DFT results

## Al4BNP4 (space group R3m)
GGA-PBEsol results
calculated band gap: 0.41 eV

## Zn2Cr4CO (space group P-3m1)
BLYP results
remark: not the ground state; doubtful: it includes the strain energy of another functional's geometry
formation energy: -0.20 eV/atom

## Be3Hg2Se5 (space group R3m)
HSE results
calculated smallest direct gap: 0.780 eV

## Ni4AgSn2Sb (space group I4/mmm), on the lattice of Ni4InSn2Sb
HISS results
remark: doubtful: the k-mesh, or the interpolation on it, may be too coarse
density of states within about 0.2 eV of the Fermi level: 0.363 states/eV per atom

## NbAlSr2O6 (space group Fm-3m), ε_biax = +3% in the (001) plane
LMBJ results
calculated smallest direct gap: 3.813 eV

## TiHfBr6 (space group P-31m), ε_biax = +4.5% in the (11-20) plane, all other strains zero
rev-vdW-DF2 results
remark: doubtful: the k-mesh, or the interpolation on it, may be too coarse
net magnetic moment: 0.07 μB/atom

## Mg2Hg2SSe3 (space group P3m1)
PET-OMAD-S (machine-learned potential) results
lowest optical phonon at the zone centre (negative if imaginary): 17.60 cm⁻¹

## Al9CoRuW (space group R3)
SOGGA results
density of states within about 0.4 eV of the Fermi level: 0.374 states/eV per atom
spin polarisation near the Fermi level: -36.14 %
largest spin moment on one atom: 0.942 μB

## ZnMgCa2N (space group P4/mmm)
GGA-PBEsol results
elastic constant C33: 114.9 GPa
elastic constant C44: 41.99 GPa
Poisson's ratio (Hill average): 0.223
longitudinal speed of sound in a polycrystal: 5.951 km/s
transverse speed of sound in a polycrystal: 3.551 km/s
elastic Debye temperature: 431.4 K

## SnC2N4 (space group Pn-3m)
SCAN+rVV10 results
calculated smallest direct gap: 4.199 eV

## La2MgBaO5 (space group Immm)
DD-r2SCANH results
calculated band gap: 4.75 eV

## α-PbCsBr3
r²SCAN results
remark: doubtful: it includes the strain energy of another functional's geometry
formation energy: -1.61 eV/atom

## CuAgSe6 (space group C2/m)
BEEF-vdW results
density of states within about 0.2 eV of the Fermi level: 0.353 states/eV per atom

## In3Pt2 (space group P-3m1), -4.5% axial strain in the [0001] direction
optB86b-vdW results
calculated band gap: 0.00 eV

## Sc2MnFeIr2Al2 (space group P-4m2)
GGA-PBEsol results
net magnetic moment: 0.37 μB/atom

## SnS2, 2D sheet
LDA results
electron affinity: 5.52 eV

## C9H8ClNO3 (space group P-1), under 1.5 GPa pressure
HSE06+D3 results
remark: doubtful
hole mass (harmonic mean over directions): 4.575 m_e

## AlSBr (space group R3m)
evGW0@PBEsol results
calculated smallest direct gap: 4.778 eV

## Ti2PbBaO6 (space group Amm2)
PET-OMAD-S (machine-learned potential) results
volume: 12.6 Å³/atom

## Sc2IrAgAl4 (space group Amm2), -1.5% biaxial strain in the (010) plane
r²SCAN results
volume: 17.2 Å³/atom

## Hf3TiS8, sheet, +3% biaxial strain in its plane
r²SCAN results
electron affinity: 5.66 eV

## Fe4GdBaO7 (space group I-4)
HSE results
largest spin moment on one atom: 6.866 μB

## ScHSSe (space group Cmc2_1), ε_biax = +1% in the (010) plane
r2SCAN+D3(BJ) results
longest distance from S to its first shell of neighbours: 2.622 Å
strain normal to the (010) plane: -0.869 %

## CH6N3O4Re (space group P-1), at 4 GPa
HSE06+D3(BJ) results
calculated band gap: 4.47 eV